- GaP(001)-2×2:H, neutral As atom on P's site, one hydrogen bonded to each dimer, in-plane cell area 1.18 nm²: r2SCAN+rVV10 mean length of the As atom's bonds to the host (in the top atomic layer (a covered site)) 2.45 Å, mean length of the As atom's bonds to the host (in the top atomic layer (a threefold site next to one anion)) 2.43 Å, mean distance from As in the third atomic layer to its bonded host neighbours 2.47 Å, mean length of the As atom's bonds to the host (in the fifth atomic layer) 2.42 Å, mean length of the As atom's bonds to the host (in the seventh atomic layer) 2.43 Å, mean length of the As atom's bonds to the host (in the ninth atomic layer) 2.42 Å
- clean silicon (001) surface with a 2×1 reconstruction, reaction As (adatom) + Si (top layer) → As (top layer) + Si (adatom) (incorporation of an adatom), 2.36 nm² slab cell: r2SCAN+rVV10 d_avg(As–host) for the As adatom's bonds 2.40 Å, bond length averaged over the top-layer As atom's bonds to the host lattice 2.42 Å